Simulation summary

Formula  Symmetry  Case  Functional  Remark  Result
Ca3HfZr2N6  C2/m  La-for-Ca substitution, Wyck. 2a, frac. coords. 0 0 0, most defect-favoring growth limit  r2SCAN with HSE06 band edges  -  formation energy with Fermi level at valence band top (charge +1) -1.39 eV; formation energy with Fermi level at valence band top (charge 0) 0.02 eV
C21H14BrClN2  P-1  Se-for-Cl substitution, reservoirs: phases into which the host would decompose  r2SCAN+rVV10 with HSE06 band edges  -  formation energy with Fermi level at valence band top (charge +1) 0.02 eV; formation energy with Fermi level at valence band top (charge 0) 0.09 eV; formation energy with Fermi level at valence band top (charge -1) 2.35 eV
defect chalcopyrite HgAl2Se4  I-4  Li-for-Hg substitution, defect formation energy minimized over growth conditions  r2SCAN with HSE06 band edges  further charges may be stable  formation energy with Fermi level at valence band top (charge +1) 1.04 eV; formation energy with Fermi level at valence band top (charge 0) 0.86 eV; formation energy with Fermi level at valence band top (charge -1) 1.55 eV
alpha-ZrI2  P21/m  Br on I's site, site 2e at 0.39 0.25 0.85, in the growth that favours it most  r2SCAN+rVV10 with HSE06 band edges  -  formation energy with Fermi level at valence band top (charge 0) 0.09 eV
rutile titania  -  F-for-O substitution, defect formation energy minimized over growth conditions  r2SCAN with HSE06 band edges  further charges may be stable  formation energy with Fermi level at valence band top (charge +1) -2.92 eV; formation energy with Fermi level at valence band top (charge 0) 0.28 eV
Ca3Al2P4  C2/c  P antisite on the Al site, defect formation energy minimized over growth conditions  r2SCAN with HSE06 band edges  further charges may be stable  formation energy with Fermi level at valence band top (charge +2) 0.07 eV; formation energy with Fermi level at valence band top (charge +1) 0.85 eV; formation energy with Fermi level at valence band top (charge 0) 1.57 eV; formation energy with Fermi level at valence band top (charge -1) 3.09 eV; formation energy with Fermi level at valence band top (charge -2) 4.39 eV
SiC  P63mc  interstitial H, in the growth that favours it most  r2SCAN with HSE06 band edges  -  formation energy with Fermi level at valence band top (charge +1) 1.31 eV; formation energy with Fermi level at valence band top (charge 0) 3.74 eV; formation energy with Fermi level at valence band top (charge -1) 5.03 eV
Bi3(TeO6)(BO3)  P63  Te on Bi's site, in the growth that favours it most  r2SCAN with HSE06 band edges  -  formation energy with Fermi level at valence band top (charge +1) -1.33 eV; formation energy with Fermi level at valence band top (charge 0) 1.73 eV; formation energy with Fermi level at valence band top (charge -1) 4.47 eV; formation energy with Fermi level at valence band top (charge -2) 7.56 eV; formation energy with Fermi level at valence band top (charge -3) 9.87 eV
LaPS  Pnma  S-site vacancy, Wyckoff position 4c at (0.01, 0.25, 0.31), growth conditions giving the defect its lowest formation energy  r2SCAN with HSE06 band edges  -  formation energy with Fermi level at valence band top (charge +2) 0.35 eV; formation energy with Fermi level at valence band top (charge +1) 1.02 eV; formation energy with Fermi level at valence band top (charge 0) 1.74 eV
In2AlSb3  I-4m2  Sn-for-In substitution, defect formation energy minimized over growth conditions  r2SCAN+rVV10 with HSE06 band edges  -  formation energy with Fermi level at valence band top (charge +1) -0.19 eV; formation energy with Fermi level at valence band top (charge 0) 0.74 eV; formation energy with Fermi level at valence band top (charge -1) 1.89 eV
Bi2O2S  I4/mmm  O vacancy, in the growth that favours it most  r2SCAN with HSE06 band edges  further charges may be stable; By its imaginary polar vibration the perfect crystal would distort at 0 K, and these numbers are for the undistorted form  formation energy with Fermi level at valence band top (charge +2) -1.89 eV; formation energy with Fermi level at valence band top (charge 0) 1.14 eV
Na2Cu4S3  C2/m  Cu vacancy, site 4i at 0.48 0 0.62, in the growth that favours it most  r2SCAN with HSE06 band edges  -  formation energy with Fermi level at valence band top (charge 0) 0.06 eV; formation energy with Fermi level at valence band top (charge -1) 0.09 eV
hafnium disulphide  R-3m  Sc-for-Hf substitution, defect formation energy minimized over growth conditions  r2SCAN+rVV10 with HSE06 band edges  further charges may be stable  formation energy with Fermi level at valence band top (charge -1) 1.39 eV
palladium selenite  P21/m  C-for-O substitution, 2e (0.29, 0.25, 0.94), μi from equilibrium with the host's decomposition phases  r2SCAN+rVV10 with HSE06 band edges  further charges may be stable  formation energy with Fermi level at valence band top (charge 0) 5.31 eV; formation energy with Fermi level at valence band top (charge -1) 7.16 eV; formation energy with Fermi level at valence band top (charge -2) 10.14 eV
SrZn2Sb2  P-3m1  Zn antisite on the Sr site, defect formation energy minimized over growth conditions  r2SCAN+rVV10 with HSE06 band edges  -  formation energy with Fermi level at valence band top (charge 0) 0.72 eV; formation energy with Fermi level at valence band top (charge -2) 1.72 eV
Na8Ga2O7  P21/c  Ga-site vacancy, 4e site, x = 0.19, y = 0.72, z = 0.15, in the growth limit that most favours the defect  r2SCAN with HSE06 band edges  further charges may be stable  formation energy with Fermi level at valence band top (charge +3) 1.16 eV; formation energy with Fermi level at valence band top (charge +2) 0.95 eV; formation energy with Fermi level at valence band top (charge +1) 1.57 eV; formation energy with Fermi level at valence band top (charge 0) 2.94 eV; formation energy with Fermi level at valence band top (charge -1) 4.92 eV; formation energy with Fermi level at valence band top (charge -2) 7.28 eV
InGa2Sb3  Cc  Sb antisite on the In site, defect formation energy minimized over growth conditions  r2SCAN+rVV10 with HSE06 band edges  further charges may be stable  formation energy with Fermi level at valence band top (charge +2) 0.90 eV; formation energy with Fermi level at valence band top (charge +1) 1.14 eV
ZnRh2Se4  Fd-3m  Se-site vacancy, defect formation energy minimized over growth conditions  r2SCAN with HSE06 band edges  -  formation energy with Fermi level at valence band top (charge +2) 1.16 eV; formation energy with Fermi level at valence band top (charge +1) 1.40 eV; formation energy with Fermi level at valence band top (charge 0) 1.95 eV; formation energy with Fermi level at valence band top (charge -1) 3.02 eV; formation energy with Fermi level at valence band top (charge -2) 4.41 eV; formation energy with Fermi level at valence band top (charge -3) 6.15 eV
BaLa2ZnS5  I4/mcm  Al-for-Zn substitution, defect formation energy minimized over growth conditions  r2SCAN with HSE06 band edges  -  formation energy with Fermi level at valence band top (charge +1) -1.96 eV; formation energy with Fermi level at valence band top (charge 0) 0.36 eV
monoclinic hafnium dioxide  -  Hf-site vacancy, defect formation energy minimized over growth conditions  r2SCAN with HSE06 band edges  further charges may be stable  formation energy with Fermi level at valence band top (charge +1) 6.08 eV; formation energy with Fermi level at valence band top (charge 0) 6.67 eV; formation energy with Fermi level at valence band top (charge -1) 8.52 eV; formation energy with Fermi level at valence band top (charge -2) 10.45 eV; formation energy with Fermi level at valence band top (charge -3) 11.94 eV; formation energy with Fermi level at valence band top (charge -4) 14.04 eV
Cu2HgGeTe2Se2  C2  F-for-Se substitution, defect formation energy minimized over growth conditions  r2SCAN+rVV10 with HSE06 band edges  -  formation energy with Fermi level at valence band top (charge +1) 1.08 eV; formation energy with Fermi level at valence band top (charge -1) 1.65 eV; formation energy with Fermi level at valence band top (charge -2) 2.58 eV
Ga7AlP8  F-43m  P vacancy, site 16e at 0.88 0.88 0.88, in the growth that favours it most  r2SCAN with HSE06 band edges  further charges may be stable  formation energy with Fermi level at valence band top (charge -3) 7.60 eV
monoclinic aluminium niobate  -  native O interstitial, defect formation energy minimized over growth conditions  r2SCAN with HSE06 band edges  further charges may be stable  formation energy with Fermi level at valence band top (charge +2) 0.00 eV; formation energy with Fermi level at valence band top (charge +1) 0.70 eV; formation energy with Fermi level at valence band top (charge 0) 2.60 eV; formation energy with Fermi level at valence band top (charge -1) 5.50 eV; formation energy with Fermi level at valence band top (charge -2) 8.38 eV
HgInAsSe  R3m  Li on Hg's site, in the growth that favours it most  r2SCAN+rVV10 with HSE06 band edges  -  formation energy with Fermi level at valence band top (charge 0) 1.14 eV; formation energy with Fermi level at valence band top (charge -1) 1.16 eV